Computed values

An In atom (bonded to 4 O; 3.51 Å from the defect) at an O vacancy holding one H (charge +1; as H on metal; the missing O was bonded to 2 In, 1 Ga and 1 Zn; nearest metals In at 2.0 Å, Zn at 2.2 Å, In at 2.8 Å, Ga at 3.3 Å and Ga at 3.5 Å) in amorphous InGaZnO4 (cooled at 270 K/ps) was studied in LAK on r2SCAN geometries (remark: such values missed their lab check, which had only other elements; a learned potential made the glass; includes a lasting rearrangement of the glass), where its ¹¹⁵In quadrupolar coupling constant C_Q equals -153 MHz. Within r2SCAN, an In atom (bonded to 5 O; to 6 O without the defect; 3.58 Å from the defect) at an O vacancy (charge +2; the missing O was bonded to 2 In and 1 Ga; nearest metals In at 2.4 Å, In at 2.5 Å, Ga at 3.0 Å, In at 3.2 Å and Ga at 3.4 Å) in amorphous In-Ga oxide (In:Ga = 3:1) (remark: such values missed their lab check, which had only other elements; a learned potential made the glass) is found to have a ¹¹⁵In quadrupolar coupling constant C_Q of 221 MHz and an asymmetry η_Q of the quadrupole coupling tensor of 0.32. Within LAK on r2SCAN geometries, an In atom (bonded to 6 O; to 5 O without the defect; 2.49 Å from the defect) at interstitial H (charge -1; as a hydroxyl; nearest metals In at 2.2 Å, In at 2.4 Å, In at 2.5 Å, In at 3.0 Å and In at 3.4 Å) in In2O3 in the amorphous phase (remark: such values missed their lab check, which had only other elements; a learned potential made the glass; it may ionize in a larger cell; metals trap two of the electrons, and in HSE06 such forms are almost never as stable as charge +1) is found to have a ¹¹⁵In quadrupolar coupling constant C_Q of 246 MHz. Within r2SCAN with semicore states, an In atom (bonded to 5 O at 2.01 to 2.31 Å) in amorphous In-Ga-Zn oxide (In:Ga:Zn = 2:2:1) (defect-free, quenched sample 4) (remark: such values missed their lab check, which had only other elements; a learned potential made the glass) is found to have a ¹¹⁵In quadrupolar coupling constant C_Q of -377 MHz. An In atom (bonded to 6 O; 3.99 Å from the defect) at an O vacancy holding two H (charge 0; as two H on metals; the missing O was bonded to 3 In and 1 Zn; nearest metals In at 2.1 Å, In at 2.1 Å, In at 2.1 Å, In at 3.3 Å and In at 3.8 Å) in amorphous oxide with a metal composition of In:Ga:Zn = 4:1:1 was studied in r2SCAN (remark: such values missed their lab check, which had only other elements; a learned potential made the glass; includes a lasting rearrangement of the glass), where its ¹¹⁵In quadrupolar coupling constant C_Q equals -186 MHz and its asymmetry η_Q of the quadrupole coupling tensor equals 0.74. An In atom (neighbours O at 2.08, 2.12, 2.14, 2.21 and 2.28 Å; nearest metal Zn at 3.05 Å; 3.85 Å from the defect) at interstitial H (charge +1; as a hydroxyl; nearest metals Ga at 2.3 Å, Zn at 2.4 Å, Ga at 2.5 Å, Ga at 2.9 Å and In at 3.3 Å) in amorphous oxide with a metal composition of In:Ga:Zn = 2:1:2 was studied in LAK on r2SCAN geometries (remark: such values missed their lab check, which had only other elements; a learned potential made the glass; includes a lasting rearrangement of the glass), where its ¹¹⁵In quadrupolar coupling constant C_Q equals -157 MHz and its asymmetry η_Q of the quadrupole coupling tensor equals 0.75. An In atom (bonded to 6 O; 3.49 Å from the defect) at an O vacancy holding one H (charge -1; as H on metal; the missing O was bonded to 4 Zn; nearest metals Zn at 1.8 Å, Zn at 1.9 Å, Zn at 2.4 Å, Zn at 2.6 Å and Zn at 3.2 Å) in indium zinc oxide (amorphous, 1 In per 5 Zn) was studied in r2SCAN (remark: such values missed their lab check, which had only other elements; a learned potential made the glass; it may ionize in a larger cell; metals trap two of the electrons, and in HSE06 such forms are almost never as stable as charge +1), where its ¹¹⁵In quadrupolar coupling constant C_Q equals -227 MHz and its asymmetry η_Q of the quadrupole coupling tensor equals 0.21. An In atom (bonded to 5 O; to 6 O without the defect; 2.54 Å from the defect) at an O vacancy (charge 0; the missing O was bonded to 3 In and 1 Ga; nearest metals Ga at 1.7 Å, In at 2.0 Å, In at 2.5 Å, In at 2.7 Å and In at 3.2 Å) in indium gallium oxide (amorphous, 1 In per 1 Ga) was studied in HSE06 on r2SCAN geometries (remark: such values missed their lab check, which had only other elements; a learned potential made the glass; it may ionize in a larger cell), where its ¹¹⁵In quadrupolar coupling constant C_Q equals -145 MHz. Within LAK on r2SCAN geometries, an In atom (bonded to 6 O; 2.71 Å from the defect) at an O vacancy holding two H (charge +2; as one H on metal and a hydroxyl; the missing O was bonded to 2 In and 1 Zn; nearest metals In at 1.9 Å, Zn at 2.3 Å, In at 2.6 Å, Ga at 2.9 Å and Ga at 3.3 Å) in amorphous oxide with a metal composition of In:Ga:Zn = 3:2:1 (remark: such values missed their lab check, which had only other elements; a learned potential made the glass) is found to have a ¹¹⁵In quadrupolar coupling constant C_Q of -297 MHz. Within r2SCAN with semicore states, an In atom (bonded to 6 O at 2.08 to 2.60 Å) in amorphous oxide with a metal composition of In:Ga:Zn = 2:1:1 (quenched, defect-free, sample ID 2) (remark: such values missed their lab check, which had only other elements; a learned potential made the glass) is found to have a ¹¹⁵In quadrupolar coupling constant C_Q of 107 MHz. An In atom (bonded to 6 O; 3.26 Å from the defect) at interstitial H (charge -1; as H on metal; nearest metals Zn at 1.8 Å, In at 2.0 Å, In at 2.1 Å, Zn at 3.2 Å and In at 3.3 Å) in amorphous In-Ga-Zn oxide (In:Ga:Zn = 10:1:1) was studied in HSE06 on r2SCAN geometries (remark: such values missed their lab check, which had only other elements; a learned potential made the glass; usually not the lowest form at this charge), where its ¹¹⁵In quadrupolar coupling constant C_Q equals 159 MHz. An In atom (bonded to 5 O; 3.59 Å from the defect) at an O vacancy holding one H (charge +1; as H on metal; the missing O was bonded to 1 In and 2 Zn; nearest metals In at 1.8 Å, Zn at 2.1 Å, Zn at 2.7 Å, In at 3.6 Å and In at 3.6 Å) in amorphous In-Zn oxide (In:Zn = 5:1) was studied in HSE06 on r2SCAN geometries (remark: such values missed their lab check, which had only other elements; a learned potential made the glass), where its ¹¹⁵In quadrupolar coupling constant C_Q equals 170 MHz. Within HSE06 on r2SCAN geometries, an In atom (bonded to 6 O; 3.30 Å from the defect) at interstitial H (charge -1; as H on metal; nearest metals Zn at 1.9 Å, In at 2.0 Å, In at 2.2 Å, Zn at 3.2 Å and Ga at 3.3 Å) in amorphous In-Ga-Zn oxide (In:Ga:Zn = 5:1:6) (remark: such values missed their lab check, which had only other elements; a learned potential made the glass; usually not the lowest form at this charge) is found to have a ¹¹⁵In quadrupolar coupling constant C_Q of 200 MHz. Within r2SCAN with semicore states, an In atom (bonded to 6 O at 2.10 to 2.32 Å) (the lower in coupling of 2 such) in amorphous In-Ga-Zn oxide (In:Ga:Zn = 4:2:3) (defect-free, quenched sample 5) (remark: such values missed their lab check, which had only other elements; a learned potential made the glass) is found to have a ¹¹⁵In quadrupolar coupling constant C_Q of -211 MHz. An In atom (bonded to 6 O; to 5 O without the defect; 2.70 Å from the defect) at interstitial H (charge -1; as a hydroxyl; nearest metals In at 2.7 Å, In at 2.8 Å, In at 2.9 Å, In at 3.0 Å and Zn at 3.1 Å) in amorphous oxide with a metal composition of In:Ga:Zn = 3:1:1 was studied in LAK on r2SCAN geometries (remark: such values missed their lab check, which had only other elements; a learned potential made the glass; metals trap two of the electrons, and in HSE06 such forms are almost never as stable as charge +1; includes a lasting rearrangement of the glass), where its ¹¹⁵In quadrupolar coupling constant C_Q equals 199 MHz. Within HSE06 on r2SCAN geometries, an In atom (bonded to 5 O at 2.08 to 2.37 Å) in amorphous In-Ga-Zn oxide (In:Ga:Zn = 5:1:3) (defect-free, quenched sample 4) (remark: such values missed their lab check, which had only other elements; a learned potential made the glass) is found to have a ¹¹⁵In quadrupolar coupling constant C_Q of 168 MHz. Within HSE06 on r2SCAN geometries, an In atom (bonded to 6 O; 3.94 Å from the defect) at an O vacancy (charge 0; the missing O was bonded to 2 In and 3 Zn; nearest metals Zn at 1.7 Å, In at 2.0 Å, Zn at 2.2 Å, Zn at 2.6 Å and In at 2.6 Å) in indium zinc oxide (amorphous, 1 In per 1 Zn) (remark: such values missed their lab check, which had only other elements; a learned potential made the glass) is found to have a ¹¹⁵In quadrupolar coupling constant C_Q of 144 MHz. Within LAK on r2SCAN geometries, an In atom (with a share of the trapped electrons; neighbours O at 2.14, 2.14, 2.39 and 2.46 Å; nearest metal Zn at 2.60 Å; 1.85 Å from the defect) at an O vacancy holding one H (charge -1; as H on metal; the missing O was bonded to 2 In and 2 Zn; nearest metals Zn at 1.6 Å, In at 1.9 Å, Zn at 2.3 Å, In at 2.8 Å and Zn at 3.5 Å) in amorphous In-Ga-Zn oxide (In:Ga:Zn = 1:1:2) (remark: such values missed their lab check, which had only other elements; a learned potential made the glass; metals trap two of the electrons, and in HSE06 such forms are almost never as stable as charge +1) is found to have a ¹¹⁵In quadrupolar coupling constant C_Q of -379 MHz and an asymmetry η_Q of the quadrupole coupling tensor of 0.84. Within HSE06 on r2SCAN geometries, an In atom (bonded to 5 O at 2.12 to 2.34 Å) in amorphous oxide with a metal composition of In:Ga:Zn = 3:1:2 (quenched, defect-free, sample ID 7) (remark: such values missed their lab check, which had only other elements; a learned potential made the glass) is found to have a ¹¹⁵In quadrupolar coupling constant C_Q of 132 MHz.